Simulation summary

r2SCAN meta-GGA run on Y5Ag (P4/mmm, no. 123), Zr on the Y site (ZrY) (site 1 of 3), 1/20 substitution finished: ΔE_sub = 0.25 eV
r2SCAN+rVV10 run on Ca4Pd2N (I4/mmm, no. 139), H on the N site (HN), 1/5 substitution finished: ΔE_sub = 0.86 eV
HSE06 hybrid DFT run on YRh2Ga2 (Cmme), Sn substituting for Ga (4-fold site), 1 in 12 finished: ΔE_sub = 0.34 eV
HSE06 hybrid DFT run on WC-type NbN, Y on the Nb site (YNb), 1/18 substitution (remark: doubtful: it includes the strain energy of another functional's geometry) finished: ΔE_sub = 2.00 eV
r2SCAN meta-GGA run on Hf4BN2 (Cmcm, no. 63), S on the N site (SN), 1/12 substitution (remark: doubtful: two programs disagree under PBEsol) finished: ΔE_sub = 1.87 eV
r2SCAN+rVV10 run on V2Mo2Ge3Si5 (Amm2, no. 38), Zr on the vanadium site (Zr_V) (next to 3 Ge and 7 Si), 1/6 substitution finished: ΔE_sub = 0.47 eV
DFT (PBEsol) run on ScTaRuIr (F-43m, no. 216), Mo on the Ta site (MoTa), 1/8 substitution finished: ΔE_sub = 1.35 eV
r2SCAN+SOC run on Pb2ZrTiO6 (Cm, no. 8), Y on the Zr site (YZr), 1/4 substitution (remark: doubtful: it includes the strain energy of another functional's geometry) finished: ΔE_sub = 2.70 eV
AM05 run on chalcopyrite CdSnP2 (I-42d), Mo substituting for Cd, 1 in 8 (remark: doubtful: it includes the strain energy of another functional's geometry) finished: ΔE_sub = 1.45 eV
AM05 run on Cu2ZnIn2S5 (P1), Hg substituting for In (site 1 of 2), 1 in 8 (remark: doubtful: it includes the strain energy of another functional's geometry) finished: ΔE_sub = 1.26 eV
DFT (PBEsol) run on Hf8C3N4 (C2/m), Zr substituting for Hf (next to 1 C and 4 N), 1 in 16 finished: ΔE_sub = -0.08 eV
DFT (PBEsol) run on Mg6CuGa (Amm2, no. 38), Li on the Mg site (LiMg) (site 2 of 4), 1/24 substitution finished: ΔE_sub = -0.31 eV
DFT-LDA run on CsPH (P1, no. 1), Rb on the Cs site (RbCs) (10-fold site), 1/12 substitution (remark: doubtful: it includes the strain energy of another functional's geometry) finished: ΔE_sub = 0.18 eV
HSE06 hybrid DFT run on Cd2HgZnTe4 (Amm2, no. 38), Cu on the Zn site (CuZn), 1/4 substitution (remark: doubtful: it includes the strain energy of another functional's geometry) finished: ΔE_sub = 1.50 eV
r2SCAN+rVV10 run on Ge (P-3m1, no. 164), substitutional Pd dopant (PdGe), 1/36 substitution (remark: doubtful) finished: ΔE_sub = 0.61 eV
r2SCAN+rVV10 run on PdTe2 (P-3m1, no. 164), Ag on the Pd site (AgPd), 1/9 substitution (remark: doubtful: it includes the strain energy of another functional's geometry) finished: ΔE_sub = 1.16 eV
r2SCAN+SOC run on CdHg2ZnTe4 (P-42m, no. 111), Ag on the Zn site (AgZn), 1/4 substitution (remark: doubtful: it includes the strain energy of another functional's geometry) finished: ΔE_sub = 1.05 eV
rSCAN run on post-perovskite MgGeO3 (Cmcm), C substituting for O (4-fold site), 1 in 30 (remark: doubtful: it includes the strain energy of another functional's geometry) finished: ΔE_sub = 8.49 eV
r2SCAN meta-GGA run on K2BaTa3O9 (P-3m1), Nb substituting for Ta (site 2 of 2), 1 in 6 finished: ΔE_sub = 0.44 eV
HSE06 hybrid DFT run on HgCr2Se4 (I41/amd, no. 141), Au on the Hg site (AuHg), 1/4 substitution finished: ΔE_sub = 1.03 eV
DFT-LDA run on TaS2 (R-3m), Nb substituting for Ta, 1 in 8 (remark: doubtful: it includes the strain energy of another functional's geometry) finished: ΔE_sub = -0.05 eV
DFT (PBEsol) run on U3H2O10 (P-1, no. 2), F on the O site (FO) (site 5 of 5), 1/20 substitution finished: ΔE_sub = -0.36 eV
PET-OMat-S (machine-learned potential) run on Ti5RuAlC3 (R3m, no. 160), Si on the C site (SiC) (site 3 of 3), 1/12 substitution finished: ΔE_sub = 3.40 eV
DFT (PBEsol) run on Sc3Cu2Al7 (C2/m, no. 12), Si on the Al site (SiAl) (6-fold site), 1/21 substitution finished: ΔE_sub = -0.06 eV